First-principles data

## Sr3TeSe2 [P-3m1]
r2SCAN+rVV10 and r2SCAN results
mean longitudinal polar phonon: 24 meV